DFT results

PBEsol ΔSCF on r2SCAN geometries run on 2H-moly disulfide (P63/mmc), N(S) defect, 2H polytype, at the measured lattice, charge -1, atom: Mo with 1 N at 2.02 Å and 5 S at 2.41 to 2.42 Å, 2.0 Å from the defect (remark: such values missed their lab check, which had only other elements) finished: core-level Mo 3d binding-energy shift (relative to the perfect crystal) = -0.37 eV